Computed values

Calculations on Ni5Ge2 (P63cm) with DFT (r2SCAN) yield a d_NN(Ni–Ge) of 2.31 Å.
With DFT (r2SCAN), we obtain for Ca3Ni4Si4 (I-43m) a CIE 1976 lightness of 78, a CIELAB a* of -3, a yellowness (b*) of 14 and a C* of 14.
Calculations on NaLiCdF4 (Imma) with DFT (r2SCAN) yield an average volume per atom of 13.1 Å³ per atom.
With DFT (r2SCAN), we obtain for CoRh5 (Pmmm) a (ρλ)_max (worst transport axis) of 9.51 ×10⁻¹⁶ Ω m².